Calculations on Sn at the Nb position in Nb4N3 [I4/mmm, #139] (lowest-energy inequivalent site) with r²SCAN yield a Bader charge of Sn of 0.71 e, a magnetic moment of Sn of 0 μB, a relaxation volume of 4.6 Å³ and a shortest Sn-N distance of 2.28 Å.
With r²SCAN, we obtain for Y at the Sn position in α-tin monoxide (charge +1, atom: Sn with 4 O at 2.18 to 2.22 Å, 3.8 Å from the defect) a Bader charge of Sn (ground state) of 1.29 e and a change in the Bader charge of Sn (from the perfect crystal) of -0.03 e.
With r²SCAN, we obtain for an added Sn atom in nickel monosilicide [Pnma, #62] (on a Ni site, having kicked out the Ni atom) a Bader charge of Sn of 0.51 e, a magnetic moment of Sn of 0 μB, a relaxation volume of 28.5 Å³, a shortest Sn-Ni distance of 2.45 Å and a shortest Sn-Si distance of 2.54 Å.
Calculations on vacancy-mediated migration of Sn in niobium carbide [Fm-3m, #225] (occupying the C lattice site, associated with a missing C atom) with r²SCAN yield a Bader charge of Sn (in the lowest state) of -0.52 e, a magnetic moment of Sn (in the lowest state) of 0 μB, a relaxation volume (in the lowest state) of 18.8 Å³, a shortest Sn-Nb distance (in the lowest state) of 2.52 Å and a shortest Sn-C distance (in the lowest state) of 3.16 Å.
Calculations on Sn at the Si position in dinickel silicide [Pnma, #62] with r²SCAN yield a Bader charge of Sn of 0.55 e, a magnetic moment of Sn of 0 μB, a relaxation volume of 9.7 Å³, a shortest Sn-Ni distance of 2.44 Å and a shortest Sn-Si distance of 3.12 Å.
With r²SCAN, we obtain for Sn at the Ti position in titanium monosilicide [Pnma, #62] a Bader charge of Sn of 0.34 e, a magnetic moment of Sn of 0 μB, a relaxation volume of 9.0 Å³, a shortest Sn-Si distance of 2.57 Å and a shortest Sn-Ti distance of 3.03 Å.
With r²SCAN, we obtain for tin interstitial in amorphous TiB2 (initially placed in the largest voids and relaxed, averaged over sites) (remark: a learned potential made the glass) a Bader charge of Sn (at the easiest hop's saddle) of 0.23 e, a Bader volume of Sn (at the easiest hop's saddle) of 18.5 Å³, a magnetic moment of Sn (at the easiest hop's saddle) of 0 μB and a distance from Sn to its nearest atom (at the easiest hop's saddle) of 2.18 Å.